First-principles data

At the transition-state theory on rev-vdW-DF2//r²SCAN+rVV10 level, the reaction Ru(tmm)(CO)3 → Ru(tmm)(CO)2* + CO (Ru(tmm)(CO)3 = tricarbonyl(trimethylenemethane)ruthenium) at a full inhibitor layer of HCOOH (bound by HCOOH + OH* → CHO2* + H2O; 4.1 per nm²) on amorphous SiO2 with 4.1 OH/nm² (1.45 nm² cell, gas at 10 Pa) (remark: not checked against measurements; an unconfirmed saddle; one patch of a glass that a learned potential made; the slab has a lower form; with estimated vibrations) shows an activation energy of the reaction from the adsorbed state, from the local Arrhenius slope at 250 °C of 1.77 eV, a decadic logarithm of the rate coefficient in s⁻¹ for reaction out of the adsorbed state at 250 °C of -5.1, a log10 of the rate constant of the reverse reaction in s⁻¹ at 250 °C of 11.9 and a base-10 logarithm of the reactive sticking coefficient, 250 °C of -19.3.
According to transition-state theory on r²SCAN+rVV10, the reaction Mo(NMe2)4 → C8H23MoN4* + H* (by C-H scission; Mo(NMe2)4 = tetrakis(dimethylamido)molybdenum) on bare Ru(0001) (1.01 nm² cell, gas at 10 Pa) (remark: this method missed its lab check on sticking probabilities; crowded by its periodic images) has an activation energy of the reaction from the adsorbed state, from the local Arrhenius slope at 250 °C of 0.22 eV, a lg(A/s⁻¹) for the forward reaction of the adsorbed reactant, T = 250 °C of 13.0, a decadic logarithm of the rate coefficient in s⁻¹ for reaction out of the adsorbed state at 250 °C of 10.8, a log10 of the rate constant of the reverse reaction in s⁻¹ at 250 °C of 3.8 and a base-10 logarithm of the reactive sticking coefficient, 250 °C of 0.0.
At the transition-state theory on r²SCAN+rVV10 level, the reaction toluidine → C7H8N* + H* (by N-H scission, opening one of the surface's Si-N bonds; toluidine = p-toluidine) on a-Si3N4 surface bearing 4.3 NH2 groups and 4.3 NH groups per nm² (1.16 nm² cell, gas at 10 Pa) (remark: this method missed its lab check on sticking probabilities; its edge-sharing tetrahedra may be unusually reactive; one patch of a glass that a learned potential made; the slab has a lower form) shows an activation energy of the reaction from the adsorbed state, from the local Arrhenius slope at 250 °C of 1.52 eV, a lg(A/s⁻¹) for the forward reaction of the adsorbed reactant, T = 250 °C of 12.0, a decadic logarithm of the rate coefficient in s⁻¹ for reaction out of the adsorbed state at 250 °C of -2.6, a log10 of the rate constant of the reverse reaction in s⁻¹ at 250 °C of -5.9 and a base-10 logarithm of the reactive sticking coefficient, 250 °C of -13.0.
At the transition-state theory on optB88-vdW//r²SCAN+rVV10 level, the reaction HfCp(NMe2)3 → C11H22HfN3* + H* (by C-H scission; HfCp(NMe2)3 = (cyclopentadienyl)tris(dimethylamido)hafnium) at a full inhibitor layer of ethanol (bound by EtOH → C2H5O* + ½ H2; 6.7 per nm²), less one molecule per cell, on bare W(110) (1.48 nm² cell, gas at 10 Pa) (remark: not checked against measurements; its electronic state is in doubt; the inhibitors move aside, over an unknown barrier; the reference layer relaxed to a lower form; with estimated vibrations) shows an activation energy of the reaction from the adsorbed state, from the local Arrhenius slope at 250 °C of 2.31 eV and a decadic logarithm of the rate coefficient in s⁻¹ for reaction out of the adsorbed state at 250 °C of -14.1.
At the transition-state theory on optB88-vdW//r²SCAN+rVV10 level, the reaction [C2H3O2]* + HfCp2Me2 → Me* + [C2H3O2]Hf(C5H5)2Me* (HfCp2Me2 = bis(cyclopentadienyl)dimethylhafnium) at a full inhibitor layer of acetic acid (bound by AcOH + OH* → C2H3O2* + H2O; 6.7 per nm²) on amorphous HfO2 with 6.7 OH/nm² (1.19 nm² cell, gas at 10 Pa) (remark: not checked against measurements; from a constrained structure, not a true saddle; one patch of a glass that a learned potential made; with estimated vibrations) shows an activation energy of the reaction from the adsorbed state, from the local Arrhenius slope at 250 °C of 1.81 eV, a decadic logarithm of the rate coefficient in s⁻¹ for reaction out of the adsorbed state at 250 °C of -6.1, a log10 of the rate constant of the reverse reaction in s⁻¹ at 250 °C of 11.8 and a log10 of the one-way (forward) rate per site in s⁻¹ at 250 °C, with no reverse reaction of -11.1.